{"formula": "CuGd2FrS4", "sg": "#63", "xc": "r2SCAN+rVV10", "hole mass (along a) [m_e]": 1.1, "hole mass (along c) [m_e]": 3.2, "hole mass (along b) [m_e]": 4.0}
{"formula": "BiKRb2Br6", "sg": "#14", "xc": "r2SCAN + SOC", "valence spin splitting [meV]": 0.00, "valence spin splitting coefficient α [eV Å]": 0.00, "conduction spin splitting [meV]": 0.00, "conduction spin splitting coefficient α [eV Å]": 0.00}
{"formula": "PtNiGe2", "sg": "#11", "xc": "r2SCAN", "elastic constant (C11) [GPa]": 237, "elastic constant (C12) [GPa]": 138, "elastic constant (C13) [GPa]": 123, "elastic constant (C22) [GPa]": 215, "elastic constant (C23) [GPa]": 111, "elastic constant (C33) [GPa]": 204}
{"formula": "Y2SiSe", "sg": "#141", "xc": "r2SCAN", "volume [Å³/atom]": 24.7}